Computed values

an optimally tuned hybrid with spin-orbit coupling predicts that MgGeAs2 in I-42d has a calculated band-gap energy of 1.56 eV.
r2SCAN predicts that orthorhombic Ca2PF in Pmmn has a ρ_calc of 2.55 g/cm³, a signed distance to the hull of all other phases (positive above) of 23 meV per atom and a cohesion energy of 4.52 eV per atom.
the RPA on the volume (on r2SCAN's orbitals) gives orthorhombic ThRu in Cmcm a V_0 (RPA) of 22.51 Å3/atom.
r2SCAN gives the (121) surface plane of tetragonal LiAlGeS4 in I-4 (remark: may be polar) a surface energy γ of 0.56 J m⁻².
r2SCAN gives Cu2BeGeS4 in I-42m a ρ_calc of 4.08 g/cm³, a signed distance to the hull of all other phases (positive above) of 26 meV per atom and a cohesion energy of 4.00 eV per atom.
r2SCAN predicts that the (11-22) surface plane of hexagonal Pr5Sn3 in P63/mcm has a surface energy γ of 0.86 J m⁻².
r2SCAN+DMFT at 600 K, paramagnetic gives orthorhombic Na2VO3 in Pnma a largest screened local moment along one axis from paramagnetic DMFT of 0.99 Bohr magnetons.
r2SCAN gives orthorhombic ZnAlON in Pca21 a high-frequency dielectric constant ε_∞ (r2SCAN) of 4.11.